P63/mmc Ru(0001) on P213 OsSi(110) by r2SCAN+rVV10 => minimum distance across the interface d$_{min}$ 2.29 Å, interface dipole (ID) -0.27 eV
cubic Y$_2$O$_3$ (110) covered by fcc Cu (100) by r2SCAN+rVV10 => minimum distance across the interface d$_{min}$ 2.00 Å, interface dipole (ID) 2.29 eV